Calculated properties

| Compound | Symmetry | Theory | Mean interband ε2 from 800 to 2500 nm |
|---|---|---|---|
| Hf₃B₃C | Cmcm | r2SCAN | 21 |
| Au2Zn3 | Cmcm | r2SCAN | 41 |